Simulation summary

| Formula | Functional | Energy difference ΔE with respect to the P63/mmc phase [meV atom⁻¹] |
|---|---|---|
| w-boron nitride | vdW-DF-cx | -99.34 |